DFT results

crystal; symmetry; method; θ_D^el [K]
IrPdSi₂; #11; DFT (r2SCAN); 408.1
La₂RuFeSi₄; #38; DFT (PBEsol); 435.5
Na₂CdGeO₄; #82; DFT (r2SCAN); 309.3
Ga₂Al₂AsSb₃; #8; PET-MAD-S 1.6 (machine-learned potential); 278.4
K₂TlPO₄; #44; DFT (PBEsol); 240.0
CaGa₂Al; #62; DFT (PBEsol); 357.6
Cd2HgZn3Te6; P31m; DFT (r2SCAN); 182.4
Ga₃AlP₂As₂; #42; SevenNet-0 (machine-learned potential); 324.7
Al₂NP; #26; PET-OMAD-S+D3(BJ) (machine-learned potential); 641.4
CdZn3S2Te2; P3m1; DFT (PBEsol); 242.2
Hf₃GaN; #63; DFT (PBEsol); 371.7
Mg₂SnSiAs₄; #82; DFT (PBEsol); 276.6
ZnInPO; #26; SevenNet-l3i5 (machine-learned potential); 275.3
CsRbCd₂SbAs; #44; DFT (r2SCAN); 149.1
Sn₂SiGeO₈; #5; DFT (PBEsol); 226.1
VRu3Te6; R-3; DFT (r2SCAN); 296.4
ZrGe₃O₈; #3; hybrid DFT (HSE06); 598.3
AgSn₂Se₃; #71; DFT (PBEsol); 217.1
YLu₂Au₅; #38; PET-OMAD-S (machine-learned potential); 204.7
LaCoPb2Si; Fmm2; DFT (r2SCAN); 238.9
La₂Cd₃Ga₂; #12; DFT (PBEsol); 226.6
VCuAu; #40; PET-OMat-S (machine-learned potential); 268.8
Mo₃Co₅; #65; DFT (r2SCAN); 508.4
Hg₂Zn₃S₃Te₂; #8; PET-OMat-S (machine-learned potential); 207.8